Q: What does ωB97M(2) with measured sublimation enthalpies and rev-vdW-DF2's formation energy of the solid give for the reaction 1/2 [NiCl2]2(g) + Si3H8(g) → NiSi2(s) + SiCl2(g) + 4 H2(g) (remark: the same calculation in ωB97M-V missed its lab check)?
A: The reaction enthalpy at 298 K is -2.16 eV.

Q: What does r2SCAN-D4//PBE0-D3(BJ) give for the gas-phase reaction SbH2(OEt) → SbH2 + OEt (remark: not checked against measurements)?
A: The DH_298 (bond dissociation enthalpy) is 248.4 kJ mol⁻¹.